La3SbN2 (space group Pmmn), temperature: 300 K by r2SCAN -> wavenumber below which vibrational modes carry 50% of the heat current 60 cm^-1, wavenumber below which vibrational modes carry 90% of the heat current 159 cm^-1
Sn3Sr2O8 (space group C2/m), temperature: 600 K by r2SCAN -> wavenumber below which vibrational modes carry 50% of the heat current 59 cm^-1, wavenumber below which vibrational modes carry 90% of the heat current 145 cm^-1
Pr2O2S (space group P-3m1), at 300 K by r2SCAN -> wavenumber below which vibrational modes carry 50% of the heat current 65 cm^-1, wavenumber below which vibrational modes carry 90% of the heat current 139 cm^-1
AlPdLiF6 (space group P-31c), temperature: 300 K by r2SCAN -> wavenumber below which vibrational modes carry 50% of the heat current 68 cm^-1, wavenumber below which vibrational modes carry 90% of the heat current 129 cm^-1